Computed values

Crystal, Symmetry, Theory, Result
Cu3AgGe2S6, P1, r2SCAN, ρ 4.589 g/cm3; ⟨d_NN⟩ 2.262 Å; lattice parameter along the a axis 6.481 Å; lattice constant b 6.491 Å; cell length c 6.586 Å; average distance d_avg from Cu to the 4 nearest atoms 2.299 Å
Ba3SrAu2O, Immm, r2SCAN, ρ 6.728 g/cm3; ⟨d_NN⟩ 2.877 Å; lattice parameter along the a axis 4.992 Å; lattice constant b 5.329 Å; cell length c 16.88 Å; average distance d_avg from Ba to the 2 nearest atoms 2.969 Å
Cr8B3C, P422, r2SCAN, ρ 7.003 g/cm3; ⟨d_NN⟩ 2.140 Å; lattice parameter along the a axis 5.072 Å; cell length c 4.245 Å; average distance d_avg from B to the 10 nearest atoms 2.164 Å; average distance d_avg from C to the 10 nearest atoms 2.144 Å
In2Ga2SeS3, Fmm2, r2SCAN, ρ 4.677 g/cm3; ⟨d_NN⟩ 2.510 Å; lattice parameter along the a axis 6.146 Å; lattice constant b 11.25 Å; cell length c 11.17 Å; average distance d_avg from Se to the 2 nearest atoms 2.433 Å
SnPbGe6Se6Te2, Pm, PBEsol, ρ 6.374 g/cm3; ⟨d_NN⟩ 2.765 Å; lattice parameter along the a axis 7.028 Å; lattice constant b 4.054 Å; cell length c 13.83 Å; interaxial angle β in the conventional cell 99.75 degrees
La6Li6BiSb7, R3, PBEsol, ρ 6.603 g/cm3; ⟨d_NN⟩ 2.823 Å; lattice parameter along the a axis 14.03 Å; cell length c 8.572 Å; average distance d_avg from Bi to the 3 nearest atoms 2.774 Å; average distance d_avg from Sb to the 3 nearest atoms 2.743 Å
HfSn2S5Se, Cm, HSE06+D3, ρ 5.051 g/cm3; ⟨d_NN⟩ 2.558 Å; lattice parameter along the a axis 13.78 Å; lattice constant b 3.660 Å; cell length c 8.925 Å; interaxial angle β in the conventional cell 106.8 degrees
Ta2NbVO10, Pm, HSE06, ρ 4.684 g/cm3; ⟨d_NN⟩ 1.808 Å; lattice parameter along the a axis 5.639 Å; lattice constant b 6.557 Å; cell length c 6.390 Å; interaxial angle β in the conventional cell 92.73 degrees